We ran DFT (r2SCAN) on NiRhW<sub>2</sub> (space group Pmm2) and found that its room-temperature resistivity is 15.0 μΩ·cm.
When AsHfPTi (space group P6<sub>3</sub>mc) is calculated with DFT (r2SCAN), the room-temperature resistivity is 30.6 μΩ·cm.
We ran DFT (r2SCAN) on AlCaGaLa (space group F-43m) (using the CaMgLaGa cell parameters) and found that its room-temperature resistivity is 42.6 μΩ·cm.
We ran DFT (r2SCAN) on AgMgPt<sub>4</sub>Sb (space group P4/mmm) and found that its room-temperature resistivity is 7.5 μΩ·cm.
We ran DFT (PBEsol) on Mo<sub>3</sub>N<sub>4</sub>Ti (space group P-6m2) and found that its room-temperature resistivity is 35.9 μΩ·cm.
We ran DFT (r2SCAN) on TaNi3 (space group P63/mmc) and found that its room-temperature resistivity is 33.7 μΩ·cm.
When Ag<sub>2</sub>HfPt (space group I4/mmm) (using the HfPtPd<sub>2</sub> cell parameters) is calculated with DFT (PBEsol), the room-temperature resistivity is 17.0 μΩ·cm.
As measured, unstrained Hf (hcp, P63/mmc) has a resistivity of 30 μΩ cm (293 K). When hcp Hf (space group P63/mmc) (-0.5% biaxial strain in the (10-10) plane) is calculated with DFT (PBEsol), the room-temperature resistivity is 29.5 μΩ·cm.
We ran DFT (r2SCAN) on La<sub>3</sub>OZr (space group Pm-3m) and found that its room-temperature resistivity is 54.4 μΩ·cm.
We ran DFT (PBEsol) on NiRuW<sub>2</sub> (space group I4/mmm) and found that its room-temperature resistivity is 10.3 μΩ·cm.
When MoPRu (space group P-62m) is calculated with DFT (PBEsol) (remark: doubtful), the room-temperature resistivity is 111.9 μΩ·cm.
We ran DFT (r2SCAN) on CHf<sub>2</sub>N (space group P6<sub>3</sub>/mmc) and found that its room-temperature resistivity is 36.0 μΩ·cm.